First-principles data

Measurements on Zn2SiO4 (R-3) find a formation enthalpy of -1643.1 kJ/mol (298 K).
Task: estimate the DFT (PBEsol) result for Zn2SiO4-V.
Answer: energy of formation -2.0 eV/atom

Q: What does HSE06 hybrid DFT give for the (100) surface of Ba2MnB2O6 (C2/m) (12.5 Å film) (remark: not the ground state)?
A: The largest spin moment on one atom is 4.463 μB.

Q: What does HISS give for tetragonal cadmium mercury zinc selenide (CdHg6ZnSe8) (P-42m)?
A: The calculated widest gap near the Fermi level is 0.617 eV and the calculated gap between filled and empty levels is 0.617 eV.

Task: estimate the DFT (PBEsol) result for tetragonal NiIn6 intermetallic (P4/mmm).
Answer: density of states within about 0.4 eV of the Fermi level 0.482 states/eV per atom

Task: estimate the HSE06 hybrid DFT result for a Fe dopant on a Sn site (Fe_Sn) in Sn2La2O7 pyrochlore (1 in every 8 substituted).
Answer: lattice constant a 10.66 Å, mean distance from the doped site to its 6 nearest neighbours 1.988 Å and change in volume per atom -1.156 %

Q: What does HSE06 hybrid DFT give for the (100) surface plane of tetragonal indium gallium phosphide (InGa4P5) (I-4m2) (7.8 Å thick film)?
A: The calculated smallest direct gap is 2.365 eV.

Task: estimate the r2SCAN meta-GGA result for monoclinic CoAl7 intermetallic (P2/m).
Answer: density of states within about 0.4 eV of the Fermi level 0.433 states/eV per atom

Task: estimate the HSE06 hybrid DFT result for rhombohedral SnIn15La8Ca4Sr4 (R3m).
Answer: density of states within about 0.4 eV of the Fermi level 0.532 states/eV per atom